Simulation summary

- Si: silicon with 1 As and 3 Si added, in charge state +2, structure 3adf91: PBEsol energy from the start 0.35 eV
- AlN: AlN with 2 C and 1 H added, structure 6a9b14: PBEsol energy from the start 2.76 eV
- HfO2: polar orthorhombic HfO2 with 1 Al added, and 1 Hf and 2 O removed, in charge state +1, structure abaa55: DFT-r2SCAN energy from the start -0.25 eV
- SiC: 4H-SiC with 4 C added and 1 Si removed, in charge state −2, structure 533ca0: PBEsol energy from the start -6.98 eV
- SiO2: α-quartz with 2 C and 1 N added, and 2 O removed, in charge state +1, structure 49158f: PBEsol energy from the start -1.04 eV
- In2O3: In2O3 with 1 F and 2 H added, structure eabee0: DFT-r2SCAN energy from the start -0.70 eV